Within GGA-PBEsol, Ba3Zn2O5 [Immm] (remark: without LO-TO splitting) is found to have a top optical phonon of 484 cm⁻¹.

Within GGA-PBEsol, Zr4AgZn [P4/mmm] is found to have a density of states within about 0.2 eV of the Fermi level of 0.840 states/eV per atom, a shear modulus (Hill average) of 37.51 GPa, a Young's modulus (Hill average) of 101.0 GPa, an elastic constant C11 of 156.5 GPa, an elastic constant C12 of 67.18 GPa and an elastic constant C13 of 103.8 GPa.

VRhSb [F-43m] (at 7.5 GPa) was studied in HSE, where its net moment equals 0.37 μB per atom.

Li5AuO4 [C2/m] was studied in LC-ωPBE, where its calculated band gap equals 9.39 eV.

Within MACE-MPA-0 (machine-learned potential), La2YO3 [P-3m1] is found to have an energy of formation of -3.00 eV per atom.

MgZn4S3Te2 [Cm] was studied in HISS+SOC, where its mean electron mass equals 0.19 electron masses.

Within OFR2, Ra2LaSbO6 [R-3] is found to have a calculated smallest direct gap of 4.078 eV.

Within HSE, Ca3Mg [P-6m2] is found to have a volume of 39.3 Å³ per atom.

ZrTi2TaN4 [P2/m] was studied in r²SCAN, where its volume equals 10.4 Å³ per atom.

Within PET-OMat-S (machine-learned potential), AuGePSe [R3m] is found to have an energy of formation of -0.03 eV per atom.

Within GGA-PBEsol, Ag2ZnI4 [P-42m] is found to have a volume of 34.4 Å³ per atom.

Within PET-MAD-S 1.6 (machine-learned potential), MgSnF6 [Fm-3m] (remark: without LO-TO splitting) is found to have a top optical phonon of 664 cm⁻¹.